compound; system; functional; remark; result
hydroxylated α-Al₂O₃(0001) with 15.3 bridging OH/nm²; reaction O-H* + InMe3 → O-InMe2* + CH4 (first ligand exchange), 1.37 nm² simulation cell; transition-state theory on HSE06-D3(BJ)//r2SCAN+rVV10; r2SCAN+rVV10 missed its lab check on barriers; "log10 of the rate of crossing the barrier in s⁻¹ (from the gas at 1 Torr, per free site, 200 °C) 2.1; log10 of the rate of crossing the barrier in s⁻¹ (from the gas at 1 Torr, per free site, 300 °C) 1.6; log10 of the rate of crossing the barrier in s⁻¹ (from the gas at 1 Torr, per free site, 400 °C) 1.2; log10 of the rate constant of crossing the barrier in s⁻¹ (from the adsorbed state, 100 °C) -0.4; log10 of the rate constant of crossing the barrier in s⁻¹ (from the adsorbed state, 200 °C) 2.4; log10 of the rate constant of crossing the barrier in s⁻¹ (from the adsorbed state, 300 °C) 4.3"
Si₂₇C₁₈O₄₅H₅₄ model of porous organosilicate glass (SiCOH) with two methyls for every three silicon atoms; one H2 molecule, TS at the bottleneck of a single cell, center 1.94 Å from the nearest atom of the guest-free glass, closest contact d(H···H) = 2.32 Å; r2SCAN+rVV10; "the glass is a bond-switching model; one of the path's saddles is unconfirmed, so the barrier may be too low"; "Bader charge of the molecule 0.00 e; bond length in the molecule 0.744 Å; largest displacement of an atom of the glass 0.52 Å; strain energy of the glass 0.03 eV"
the aqueous cleavage of the Si-N bond of SiF3-N(SiH3)2 (a cluster model of silicon nitride) by HF with acetic acid; 3 further explicit waters, etchant at 1 mol/L, its parts already together, associative path; PBE0-D3(BJ)/SMD//B3LYP-D4; this method missed its lab check; "Gibbs energy of the third intermediate relative to the separated reactants (adduct, 25 °C) -19.6 kJ/mol; Gibbs energy of the fourth intermediate relative to the separated reactants (adduct, 25 °C) -9.6 kJ/mol; Gibbs energy of the fifth transition state relative to the separated reactants (Si-N breaks, 25 °C) -0.9 kJ/mol; Gibbs energy of the product complex relative to the separated reactants (25 °C) -28.2 kJ/mol"
amorphous InGaZnO4 of low density (5.24 g/cm³); O atom (bonded to 1 In and 2 Ga at 1.83 to 2.11 Å), defect-free, quenched sample 7; r2SCAN with semicore states; "such values missed their lab check; a learned potential made the glass"; quadrupole coupling C_Q of ¹⁷O 4.78 MHz
Cu(111) (clean surface); "tricarbonyl(trimethylenemethane)ruthenium adsorbed on a full inhibitor layer of hexanethiol (bound by HexSH → C6H13S* + ½ H2; 6.1 per nm²), less one molecule per cell,, 1.48 nm² periodic slab model"; optB88-vdW//r2SCAN+rVV10; not checked against measurements; molecular adsorption energy (negative if bound) -0.75 eV
gas-phase reaction LaCp2Cl → LaCp2 + Cl; -; CCSD(T)//PBE0-D3(BJ); "not checked against measurements; a large T1 diagnostic"; bond dissociation enthalpy at 298 K 523.9 kJ/mol
polar orthorhombic (Pca21) HfO2 with Zr on 50% of the cation sites, with the dopants filling adjacent cation planes in turn, normal to the polar phase's b axis; stress-free, Hf16Zr16O64 cell, lowest unconstrained path found for polarization reversal in 32 formula units; r2SCAN+rVV10; -; "volume per cation site (at the transition state) 33.20 Å³; computed band gap (at the transition state) 4.6 eV"
reaction Ti(N(CH3)2)2(NH2)Cl2* → Ti(N(CH3)2)2(HCl)(NH)Cl* on N/Ti-terminated TiN(100); -; r2SCAN+rVV10//rev-vdW-DF2; this method puts whole depositions too far uphill; reaction energy (each species adsorbed separately) 1.54 eV